r2SCAN on HSE06 geometries run on monoclinic ZnGaInO4 (space group P2/m, No. 10), Os replacing Ga, Ga and Zn ordered in rows, charge 0, spin 3/2, about Cs symmetry, nucleus: Os with 5 O at 1.95 to 2.22 Å, part of the defect and with the most spin (remark: transition-metal guests' couplings missed their lab check; the orbital term is left out, and may be large; the isotropic part lacks core polarization; in a test radical the isotropic part was over 25% off the all-electron value) finished: axial ¹⁸⁹Os hyperfine coupling b (A∥ = a + 2b) = -27.2 MHz
PBEsol on HSE06 geometries run on monoclinic HfO2, Os replacing Hf, charge -1, spin 1/2, about C1 symmetry, nucleus: Os with 6 O at 2.01 to 2.21 Å, part of the defect and with the most spin (remark: transition-metal guests' couplings missed their lab check; the orbital term is left out, and may be large; the isotropic part lacks core polarization) finished: axial ¹⁸⁹Os hyperfine coupling b (A∥ = a + 2b) = 73.8 MHz
DD-PBE0 on HSE06 geometries run on diamond (C), substitutional Os atom, charge +1, spin 1/2, about D2d symmetry, nucleus: Os with 12 C at 1.83 to 2.59 Å, part of the defect and with the most spin (remark: transition-metal guests' couplings missed their lab check; the orbital term is left out, and may be large; the isotropic part lacks core polarization) finished: axial ¹⁸⁹Os hyperfine coupling b (A∥ = a + 2b) = 75.8 MHz